Calculated properties

We ran PBEsol on Si substituting for Ni at the coincidence interface of NiAl(110) with N-terminated wurtzite AlN(000-1) (one solute atom per 0.93 nm², matched at 8:11 surface cells, rotated by 12.4°, AlN strained by 3.7% and -2.7%) (remark: not checked against measurements; an idealized interface, with no sites tried inside the AlN) and found that its E_seg at the most stable segregation site, relative to a substitutional site in bulk NiAl (negative if bound) is -2.46 eV.
When W-for-Al substitution at the Σ7 (321)[-111] STGB of CsCl-type NiAl (one solute per 0.92 nm² of boundary area) is calculated with r2SCAN (remark: not checked against measurements), the E_seg at the most stable segregation site, relative to a substitutional site in bulk NiAl (negative if bound) is -0.44 eV.
We ran r2SCAN on Mo substituting for Ni at the coincidence interface of NiAl(110) with Ru(0001) (substituting for Ni 1.3 Å from the interface plane, one solute atom per 0.93 nm², matched at 8:15 surface cells, rotated by 30°, Ru strained by -0.2% and -2.2%) (remark: not checked against measurements; an idealized interface, with no sites tried inside the Ru) and found that its energy change on moving the solute from a substitutional site in bulk NiAl to the segregation site is -0.63 eV.